Computed values

formula  system  functional  remark  favored charge state at E_F = E_V of orthorhombic HfO2 [e]  q_stable at E_F = E_CBM of orthorhombic HfO2 [e]
single oxygen vacancy near the interface between (100)-oriented orthorhombic HfO2 and the amorphous SiO2 beneath it  1.8 Å into the orthorhombic HfO2 from interface 1, at a site bonded to 3 Hf  HISS  one site in one model; shallow levels aren't counted; the defect moves or rebonds away from this site  2  -2